DFT results

| Crystal | Symmetry | Theory | Remark | Magnetization M [μ_B/atom] |
|---|---|---|---|---|
| CdZn7 | P-6m2 | r2SCAN | - | 0.0 |
| copper aluminum chromium selenide CuAlCr2Se4 | I-4 | r2SCAN+rVV10 | - | 1.0 |
| B2SeS | Pmn2_1 | r2SCAN+rVV10 | - | 0.0 |
| H3BOF4 | R3 | PBE | - | 0.0 |
| erbium nickel antimonide Er2NiSb2 | R3m | r2SCAN | 4f moments left out | 0.0 |
| BaCa6Cu intermetallic | Cmcm | PBE | - | 0.0 |
| potassium manganese iodide K2MnI4 | P2_1/m | r2SCAN+rVV10 | - | 0.0 |
| DyAuAl | Pnma | r2SCAN | 4f moments left out | 0.0 |